compound, symmetry, system, theory, result
N₈Sc₅WZr₂, C2/m, -, GGA-PBEsol, ρ_calc 6.62 g/cm3; formation energy ΔE_cp relative to the most competing phases 25 meV atom⁻¹; density of states at the Fermi level 0.26 per eV per atom
Ta3Ni4Si4, Immm, -, r²SCAN, ρ_calc 10.34 g/cm3; formation energy ΔE_cp relative to the most competing phases 73 meV atom⁻¹; energy of cohesion 6.16 eV per atom; density of states at the Fermi level 0.73 per eV per atom
NScZr₄, C2/c, no spin, r²SCAN, ρ_calc 5.76 g/cm3; energy of cohesion 5.92 eV per atom; density of states at the Fermi level 0.953 per eV per atom
Bi₇InS₁₂, Pm, -, r2SCAN+rVV10, ρ_calc 6.59 g/cm3; formation energy ΔE_cp relative to the most competing phases 28 meV atom⁻¹; energy of cohesion 3.34 eV per atom
AsGe₂MgP₃Zn, P1, -, r2SCAN+rVV10, ρ_calc 3.91 g/cm3; formation energy ΔE_cp relative to the most competing phases 27 meV atom⁻¹; energy of cohesion 3.47 eV per atom
GdSc₂₃Se₂₄Te₁₂, Pmm2, -, r2SCAN+rVV10, ρ_calc 4.77 g/cm3; formation energy ΔE_cp relative to the most competing phases 37 meV atom⁻¹; energy of cohesion 5.04 eV per atom
Bi₃IO₂SSe, P4nc, -, r2SCAN+rVV10, ρ_calc 7.76 g/cm3; formation energy ΔE_cp relative to the most competing phases 27 meV atom⁻¹; energy of cohesion 3.44 eV per atom
GaIr₂Li₂Zn₃, Pn3̄m, -, r²SCAN, ρ_calc 10.26 g/cm3; formation energy ΔE_cp relative to the most competing phases -3 meV atom⁻¹; energy of cohesion 3.51 eV per atom; density of states at the Fermi level 0.27 per eV per atom